Q: What does PBEsol give for KSbS2 (C2/c)?
A: The formation energy is -0.74 eV per atom.

Task: estimate the vdW-DF-C09 result for a (11-20)-oriented surface of cadmium tin diphosphide (R3m) (8.3 Å thick layer).
Answer: ionization potential 5.05 eV

Q: What does r2SCAN give for Se-site Sb in vanadium(IV) selenide (P-3m1) (1-in-16 doping, with +1.5% equibiaxial strain parallel to (0001)) (remark: doubtful)?
A: The net spin moment of the cell is 0.015 μB.

Task: estimate the r2SCAN result for zincblende cadmium(II) selenide.
Answer: calculated band gap 0.97 eV
In experiments on it, the band gap is 1.7 eV (zincblende, 300 K).

Task: estimate the SevenNet-0 (machine-learned potential) result for Ga2PtFe (P4/mmm).
Answer: elastic constant C44 53.39 GPa and Poisson's ratio (Hill average) 0.373

Q: What does PBEsol give for a neutral N vacancy (next to 2 Sc and 4 Y) in YScN2 (P4/mmm) (periodic cell with 32 atoms)?
A: The mean outward shift of the defect site's first shell of neighbours is 0.066 Å and the largest shift of a host atom is 0.134 Å.

Task: estimate the WC result for a (110)-oriented surface of zincblende indium monobismuthide (12.1 Å thick layer).
Answer: ionization potential 3.96 eV

Q: What does r2SCAN give for a (10-10)-oriented surface of MgCd5S5Se (P31m) (18.6 Å thick layer)?
A: The ionization potential is 6.33 eV.

Task: estimate the PBEsol result for PdCu5P2As2 (Fmm2).
Answer: formation energy 0.04 eV per atom

Q: What does r²SCAN+rVV10+SOC give for a (11-20)-oriented surface of PdPtK4 (R-3m) (10.7 Å thick layer) (remark: doubtful: it includes the strain energy of another functional's geometry)?
A: The surface energy is 0.32 J/m².

Q: What does rev-vdW-DF2 give for a freestanding sheet of 1T-titanium(IV) selenide (P-3m1) (2 monolayers)?
A: The work function is 5.53 eV.

Task: estimate the PBEsol result for a (0001)-oriented surface of β-moly disilicide (4.4 Å thick layer).
Answer: mean distance to the nearest neighbour 2.500 Å, distance between the film's outermost nuclei 2.194 Å and shortest distance between two atoms 2.500 Å

Task: estimate the PBE+rVV10L result for ordered W0.5Mo0.5O3 (P4cc).
Answer: calculated widest gap near the Fermi level 0.595 eV and calculated gap between filled and empty levels 0.595 eV

Task: estimate the PBE result for a neutral C vacancy in Si4GeC3 (P-43m) (periodic cell with 32 atoms).
Answer: mean outward shift of the defect site's first shell of neighbours 0.085 Å and largest shift of a host atom 0.424 Å

Q: What does PBEsol give for a neutral W vacancy in WTi2Si6 (C222) (periodic cell with 36 atoms)?
A: The density of states within about 0.4 eV of the Fermi level is 0.344 states/eV per atom.

Q: What does SevenNet-0+D3(BJ) (machine-learned potential) give for Al4In4ScY3N12 (P3m1)?
A: The shear modulus (Hill average) is 73.21 GPa, the Young's modulus (Hill average) is 193.1 GPa, the elastic constant C11 is 267.5 GPa, the elastic constant C12 is 143.0 GPa, the elastic constant C13 is 113.6 GPa and the elastic constant C33 is 327.1 GPa.

Task: estimate the HSE06@PBE result for diniobium pentoxide (P2_1/m).
Answer: calculated band gap 4.61 eV
As measured, Nb2O5 (amorphous) has a band gap of 3.4 eV.

Q: What does SevenNet-0 (machine-learned potential) give for the (100) surface of LaIrSi3 (I4mm) (4.3 Å film)?
A: The surface energy is 1.04 J/m².

Task: estimate the PBE+D3(BJ) result for a freestanding sheet of ZrHfS2Se2 (Cm) (layer number N = 1).
Answer: formation energy -1.41 eV per atom

Task: estimate the SevenNet-l3i5 (machine-learned potential) result for MoTaSe4 (Cm) (remark: doubtful: it includes the strain energy of another functional's geometry).
Answer: formation energy -0.72 eV per atom

Q: What does rev-vdW-DF2 give for ZrWSeTe3 (P3m1)?
A: The lattice constant a is 3.668 Å and the lattice constant c is 13.76 Å.

Task: estimate the PBEsol result for a (010)-oriented surface of FeB-type titanium monosilicide (Pnma) (5.4 Å thick layer).
Answer: mean distance to the nearest neighbour 2.432 Å, distance between the film's outermost nuclei 3.858 Å and shortest distance between two atoms 2.362 Å

Task: estimate the PBE result for the (110) surface of NaBi (P4/mmm) (9.6 Å film).
Answer: calculated band gap 0.00 eV
Measurements on bulk NaBi (L1_0, P4/mmm) find a band gap of 0 eV (a metal, no gap).

Task: estimate the PBE+D3(BJ) result for a freestanding sheet of cadmium dichloride (R-3m) (layer number N = 1).
Answer: formation energy -1.15 eV per atom